{"formula": "oxygen interstitial (O_i) in a-In-Ga-Zn-O with In:Ga:Zn = 2:1:3", "case": "at a site where it rests at charge 0 as a peroxide ion, with O bonded to Zn at 2.01 Å, Ga at 2.13 Å, Zn at 2.39 Å, and O bonded to Zn at 1.98 Å, Zn at 2.09 Å, In at 2.50 Å, Fermi level at the conduction band minimum, against ½O2", "xc": "r2SCAN", "remark": "a learned potential made the glass; not checked against measurements, and a related check on crystals missed; one site in one model", "defect formation energy E^f[X^q] for q = 0 [eV]": 0.41}
{"formula": "Al on Ga's site near the interface of amorphous Al2O3 on amorphous InGaZnO4", "case": "1.1 Å into the amorphous InGaZnO4 from interface 1, at a site bonded to 4 O, Fermi level at the VBM of amorphous InGaZnO4, against fcc Al and α-Ga", "xc": "r2SCAN", "remark": "one site in one model; not checked against measurements", "E^f (q = +1) [eV]": -3.06, "E^f (q = 0) [eV]": -2.89}
{"formula": "O vacancy capturing one H in amorphous In-W-O (In:W = 14:1)", "case": "site-averaged, Fermi level at the conduction band minimum (n-type limit), ½O2 and ½H2 references", "xc": "HSE06 (relaxed in HSE06)", "remark": "a learned potential made the glass; not checked against measurements; single trapped electrons weren't searched, and may be lower in hybrids", "defect formation energy E^f[X^q] for q = +1 [eV]": 2.68}
{"formula": "V_Ga near the interface of Al2O3 on Ga-terminated GaAs(001)", "case": "9.0 Å into the GaAs from interface 2, the lower cation-terminated (001) face of GaAs against Al2O3, at a site bonded to 4 As, Fermi level at the VBM of GaAs, against α-Ga", "xc": "HSE06", "remark": "one site in one model; the defect moves or rebonds away from this site; not converged with the cell's size; a hybrid's energy for a metal is a doubtful reference; not checked against measurements", "E^f (q = +1) [eV]": 3.22, "E^f (q = 0) [eV]": 4.12}